First-principles data

Formula	Space group	Theory	Remark	ΔE_mix vs. Pm-3m BiCl3 and Pm-3m YCl3 [meV atom⁻¹]
cubic Y3BiCl12	Im-3m, #229	PET-MAD-S 1.6 (machine-learned potential)	doubtful: the cell and its end members may not have kept one structure	3.636